cubic W (Im-3m), substitutional Mg (MgW); RPBE + defect scattering theory (remark: spin-orbit coupling would change it); dρ_0/dc (c → 0) 5.90 μΩ cm per at.%
neutral P atom interacting with a neutral I atom in vacuum, lowest potential curve found, separated-atom asymptote set to zero; scalar-relativistic CCSD(T) (remark: not checked against measurements); pair interaction energy at an interatomic distance of 1.6 Å 12.04 eV; pair interaction energy at an interatomic distance of 1.8 Å 3.265 eV; pair interaction energy at an interatomic distance of 2 Å -0.504 eV; pair interaction energy at an interatomic distance of 2.2 Å -1.897 eV
Ge(100)-2×1 fully covered by Cl-Ge-Ge-Cl dimers, recoil ejection of Cl from the surface, Cl knocked outward at 0° to the surface normal, no atom higher, 1 Cl-Ge bond to the substrate, 1.28 nm² supercell at 0 K; RPBE on r²SCAN geometries (remark: the same calculation in r2SCAN missed its lab check on differences between elements' cohesive energies); E_removal (neutral Cl to infinite separation, unrelaxed) 3.24 eV
O vacancy with added H and F near the a-Al2O3/a-InGaZnO4 interface, 0.7 Å from interface 2 on the amorphous InGaZnO4 side; HISS (remark: one site in one model; one charge is only metastable; the glass itself may hold the carrier; an unsure charge correction; the same calculation in HSE06 missed its lab check); (+2/0) charge transition level above the a-InGaZnO4 VBM 4.12 eV
amorphous mixed oxide of indium, gallium and zinc in the atomic proportions 2:2:1, Ga atom (bonded to 4 O; 4.00 Å from the defect) at interstitial H (charge +1; as a hydroxyl; nearest metals Ga at 2.3 Å, Ga at 2.5 Å, Zn at 2.6 Å, In at 2.7 Å and Zn at 3.2 Å); LAK on r²SCAN geometries (remark: such values missed their lab check; a learned potential made the glass); C_Q(⁷¹Ga) -10.9 MHz
Si0.5Ge0.5(100)-(2×1), with one Cl on each dimer atom, etch step (*Ge)(*Si)SiCl2 + HCl(g) → (*Si)SiCl3 + *GeH (HCl breaking the Si-Ge back bond; once the site has reacted with 1 Cl2), 1.22 nm² cell; RPBE//r²SCAN+rVV10 (remark: r2SCAN+rVV10 missed its lab check on barriers; a lower path may exist; includes the strain of a crowded layer; one random arrangement of the alloy); activation energy from the adsorbed state 2.28 eV; energy of the transition state relative to the isolated reactants 2.34 eV; overall barrier (largest rise from any state to a later one) 2.34 eV
β-Si3N4, Bi substituting for Si (BiSi), N↑ − N↓ equivalent to 1 μB at q = -2 and 0 μB at q = -3; DD-r²SCAN (remark: it has rearranged away from the named sites; one vibration describes it poorly; such values missed their lab check); Huang–Rhys factor S for relaxation in charge state -2 from the geometry of charge state -3 34; energy of the effective phonon mode at charge -2, 1D configuration coordinate for the -2/-3 transition 40 meV; Huang–Rhys factor S for relaxation in charge state -3 from the geometry of charge state -2 20; energy of the effective phonon mode at charge -3, 1D configuration coordinate for the -2/-3 transition 42 meV; emission linewidth at 0 K for hole capture by the -3 charge state 0.47 eV
reconstructed clean β-Ga2O3(010) surface after adsorption of 2.9 HCl molecules per nm², periodic surface cell, 1.37 nm² in area; r²SCAN+rVV10; Q_Bader (mean, before modification) of surface Ga that ends up bonded to 1 added Cl 1.90 e; q_Ga from Bader analysis, averaged over surface Ga with 1 bonded added Cl, after modification 1.92 e; mean d(Ga–O) of intact back bonds, pre-modification, surface Ga receiving 1 added Cl 1.875 Å; mean Ga–O back-bond length after modification, intact back bonds of surface Ga bonded to 1 added Cl 1.972 Å
the gas-phase dissociation ZrCl4(OH2) → ZrCl4 + H2O; B2GP-PLYP-D3(BJ)//ωB97X-D3(BJ) (remark: not checked against measurements); D_0 0.63 eV
neutral K atom interacting with a neutral Ru atom in vacuum, lowest electronic state found, classical scattering, repulsive part of the potential, Ru projectile on a stationary K target, lab-frame energy; scalar-relativistic r²SCAN (remark: not checked against measurements); nuclear stopping cross section at 359 eV 557 eV Å²; nuclear stopping cross section at 1076 eV 1040 eV Å²; nuclear stopping cross section at 3585 eV 1880 eV Å²; nuclear stopping cross section at 10755 eV 2760 eV Å²
hydroxylated monoclinic ZrO2(-111), with 4.5 bridging OH per nm², surface Zr atom (bonded to 6 O, and to Cl of the adsorbate; 1.6 Å below the adsorbate-free surface's top heavy atom; one of 2 alike) beside intact adsorbed HfCl4, coverage 0.75 per nm²; HSE06 ΔSCF on r²SCAN+rVV10 geometries (remark: its lab check passed, but had no case like this; a bond of the surface opens; less sure for a transition metal in a compound); Zr 3d5/2 relative binding energy (substrate line set to zero) 0.14 eV
amorphous mixed oxide of indium, gallium and zinc in the atomic proportions 2:1:1, O atom (bonded to 3 In; 2.71 Å from the defect) at an O vacancy holding one H (charge -1; as H on metal; the missing O was bonded to 2 In and 2 Zn; nearest metals Zn at 1.5 Å, Zn at 2.1 Å, In at 2.5 Å, In at 2.5 Å and In at 2.9 Å); LAK on r²SCAN geometries (remark: such values missed their lab check; a learned potential made the glass; it may ionize in a larger cell; metals trap two of the electrons, and in HSE06 such forms are almost never as stable as charge +1; includes a lasting rearrangement of the glass); ¹⁷O quadrupolar coupling constant C_Q 4.84 MHz
amorphous mixed oxide of indium, gallium and zinc in the atomic proportions 1:3:2, 10 O atoms (those within 4 Å of the defect) at an O vacancy holding one H (charge -1; as H on metal; the missing O was bonded to 2 Ga and 1 Zn; nearest metals Zn at 1.9 Å, Ga at 2.0 Å, Ga at 2.7 Å, Ga at 3.2 Å and In at 3.4 Å); r2SCAN (remark: not checked against measurements; a learned potential made the glass; metals trap two of the electrons, and in HSE06 such forms are almost never as stable as charge +1; without the cell's charged background, about 0.2 eV higher per unit of positive charge); mean O 1s binding energy shift in the initial-state approximation, relative to the same atoms without the defect -0.13 eV
an isolated pair of neutral B and Fe atoms, lowest electronic state found, spin-unrestricted; scalar-relativistic r²SCAN (remark: spin-contaminated, so the true ground state's may differ); net number of unpaired electrons at 1.5 Å 3
InGaZnO4 in the amorphous phase, O atom (bonded to 1 In, 2 Ga and 2 Zn at 1.95 to 2.52 Å), quenched sample no. 6, free of defects; r²SCAN with semicore states (remark: such values missed their lab check; a learned potential made the glass); ¹⁷O quadrupolar coupling constant C_Q 1.48 MHz
polar orthorhombic (Pca21) HfO2 with Ce on 6.25% of the cation sites, (001) film at 0% biaxial strain, one quasi-random Hf30Ce2O64 cell; r²SCAN+rVV10; mass per unit volume 10.281 g/cc; effective frequency of the polar lattice vibrations 303 cm-1
InCl3 + BH3 → InHCl2 + BH2Cl (gas-phase ligand exchange); ωB97X-D3(BJ); reacting In-Cl bond length in reactant 1 2.28 Å; Mayer bond index for the In-Cl bond that reacts in the first reactant 1.06; Hirshfeld partial charge on the In atom of the first reactant 0.67 e; B–H interatomic distance for the bond undergoing reaction in the second reactant 1.20 Å; Mayer bond order (MBO) of the reactive B–H bond in the second reactant 0.98; Hirshfeld partial charge on the B atom of the second reactant 0.18 e
hydrolysis of the B-O bond in B(OH)2-OSi(OH)3 (a borosilicate glass cluster model) by water in aqueous solution, associative mechanism, in pure water, 3 extra water molecules treated explicitly; ωB97M-V/SMD//B3LYP-D4 (remark: this method missed its lab check); ΔG of the reactant complex vs. separated reactants (25 °C) 7.8 kJ/mol; G(TS1) − G(separated reactants) for B–O formation at 25 °C 38.0 kJ/mol; free-energy difference at 25 °C (first intermediate, an adduct, minus separated reactants) 32.1 kJ/mol; relative Gibbs energy of TS2 (hydrogen transfer, 25 °C, separated reactants as zero) 46.8 kJ/mol; G(INT2, adduct) − G(separated reactants) at 25 °C 45.3 kJ/mol; Gibbs energy ΔG at 25 °C of transition state 3 (boron–oxygen bond cleavage accompanied by hydrogen transfer) referenced to infinitely separated reactants 55.4 kJ/mol
bare TiN(100) surface, O atom (bonded to C, and to Ti of the surface) of intact adsorbed HCOOH, θ = 0.86 nm⁻²; r²SCAN+rVV10 (remark: at best metastable, as a reacted form is lower); d(O–C) 1.23 Å; d(O–Ti_surf) 2.18 Å; vertical distance above the highest heavy atom of the adsorbate-free surface 2.1 Å
gaseous RuF5, name: ruthenium pentafluoride; B2GP-PLYP-D3(BJ)//ωB97X-D3(BJ) (remark: not checked against measurements); IE_v 12.34 eV; IE_ad 11.98 eV; vertical electron affinity (VEA) 3.94 eV
TiO2 (rutile phase, 8-f.u. supercell, 1 Ti replaced with Zr), (001)-oriented film under -2% epitaxial strain, C2/m symmetry, axes of the ideal rutile cell, a ≤ b; PBEsol (remark: the same calculation in r2SCAN+rVV10 missed its lab check; functionals disagree on whether it's polar; r2SCAN+rVV10 missed a lab check of how strain shifts anatase's soft mode; undoped rutile TiO2 comes out much too soft); soft-mode frequency along the a axis 20 cm-1; ω_soft (E ∥ b) 20 cm-1; soft-mode frequency along the c axis 52 cm-1; Δε_soft/ε_ion along a 0.13; fraction of the b-axis ionic permittivity due to the soft mode 0.13; soft-mode fraction of the ionic dielectric constant along c 0.51
hydroxylated rutile SnO2(110) with 4.7 on-top OH and 4.7 bridging OH per square nanometre, reaction O-H* + SnCl4 → O-SnCl3* + HCl (first ligand exchange), slab model with a 1.29 nm² lateral cell; r²SCAN+rVV10 (remark: sensitive to the slab's thickness); ΔZPE_ads before reaction 0.01 eV; ZPE contribution to the overall reaction energy, with reactants and products both at infinite separation -0.15 eV
SiHCl3 adsorbed on Ru(0001); RPBE//rev-vdW-DF2 (remark: the same calculation in rev-vdW-DF2 missed its lab check; some starts fell apart, so it may be short-lived); Ead (negative = bound) 0.76 eV; energy of formation from HCl(g), SiH4(g) and H2(g) -1.38 eV
cubic Li2AgAl (F-43m), J ∥ [110] on (001), single crystal, Fuchs-Sondheimer-type diffuse surfaces with p = 0; r²SCAN + a Boltzmann size-effect model (remark: not checked against measurements; its bulk resistivity comes from a calculation that missed its lab check); ρ_film (5 nm, 295 K) 15.1 μΩ·cm; ρ_film (10 nm, 295 K) 11.1 μΩ·cm; ρ_film (20 nm, 295 K) 8.84 μΩ·cm
aqueous-phase Si–Br scission of SiH3-Br by HF, 3 additional explicit H₂O, etchant at 1 mol L⁻¹, associative reaction path; PBE0-D3(BJ)/SMD//B3LYP-D4 (remark: this method missed its lab check; no saddle was found, so a constrained structure stands in for it); ΔG of TS2 vs. separated reactants (Si–Br cleavage, 25 °C) 22.9 kJ/mol
aqueous cleavage of the Si-O bond of Si(OH)2-O in the ring Si(OH)2O(SiH2O) (a cluster model of strained SiO2) by water (helped by H3PO4), 3 additional explicit H₂O, etchant at 1 mol L⁻¹, associative reaction path; ωB97M-V/SMD//B3LYP-D4 (remark: this method missed its lab check); gas-phase electronic energy component of the Gibbs free energy of activation at 25 °C -103.1 kJ/mol; ΔΔG‡_solv (continuum model, 25 °C) 64.9 kJ/mol; ZPE contribution to ΔG‡ at 25 °C 12.8 kJ/mol; thermal enthalpy contribution to the Gibbs free energy of activation at 25 °C -3.3 kJ/mol; -TΔS term in the Gibbs free energy barrier at 25 °C 61.2 kJ/mol
Ru_Al at the Σ3 (112)[1-10] STGB in CsCl-type NiAl, A = 0.80 nm² per solute; PBEsol (remark: not checked against measurements; a lower, rearranged form isn't counted); Rice-Wang change in work of separation per solute atom, solute at its most stable site on either fracture surface (negative if embrittling) 0.10 eV
clean m-HfO2(-111), C atom (bonded to 3 H and C; one of 2 alike) of intact adsorbed acetylacetone (enol), θ = 0.76 nm⁻²; r²SCAN ΔSCF on r²SCAN+rVV10 geometries (remark: not checked against measurements; at best metastable, as a reacted form is lower); ΔBE(C 1s) vs. C bonded to 3 H and C in Hacac(g) (heavy neighbor at 1.49 Å) -1.21 eV; initial-state part of the C 1s shift (relative to C bonded to 3 H and C in gaseous Hacac, 1.49 Å from its heavy neighbour) 0.10 eV; final-state (screening) part of the C 1s shift (relative to C bonded to 3 H and C in gaseous Hacac, 1.49 Å from its heavy neighbour) -1.31 eV
one Ta atom on free-standing monolayer 1H-MoS2 with two neighbouring S vacancies in the upper face, at the transition state for passing through; r²SCAN+rVV10; Δz from the sheet mid-plane (positive upward) 0.35 Å; QTAIM charge of Ta 1.17 e; site-projected moment of Ta (Hirshfeld scheme) 0.21 Bohr magnetons; M_tot 1 Bohr magnetons; minimum Ta–S distance 2.40 Å; minimum Ta–Mo distance 2.48 Å
clean (111) facet of Cu, reaction [C4H9S]* + Hf(OiPr)4 → OiPr* + [C4H9S]Hf(OiPr)3* (Hf(OiPr)4 = tetraisopropoxohafnium) at a full inhibitor layer of butanethiol (bound by BuSH → C4H9S* + ½ H2; 6.1 per nm²), 1.48 nm² of surface per supercell; r²SCAN+rVV10 (remark: a surface atom is drawn up, over an unknown barrier; an inhibitor lifts off the surface, over an unknown barrier; an unconfirmed saddle); Bader atomic charge of the Cu atom taking part in the reaction, at the transition state 0.50 e; Bader atomic charge of the S atom taking part in the reaction, at the transition state -0.53 e; Bader atomic charge of the Hf atom taking part in the reaction, at the transition state 2.52 e; Bader atomic charge of the O atom taking part in the reaction, at the transition state -1.17 e
O-deficient, Al-doped monoclinic HfO2 (P21/c), 6.25% of cation sites holding Al and 1.56% of O sites empty for charge neutrality, coherent with the (001) plane of the polar phase at +1% biaxial strain, in its own most stable orientation, one SQS supercell (Hf30Al2O63); r2SCAN (remark: not checked against measurements); minimum pseudocubic lattice parameter 5.060 Å; pseudocubic lattice parameter bpc, with apc ≤ bpc ≤ cpc 5.148 Å; longest pseudocubic lattice parameter 5.296 Å
gas-phase dissociative ionization e⁻ + SiH2(OMe2) → SiH(OMe2) + H⁺ + 2 e⁻; ωB97M-V//ωB97X-D3(BJ) (remark: not checked against measurements); 0 K thermochemical threshold energy 16.82 eV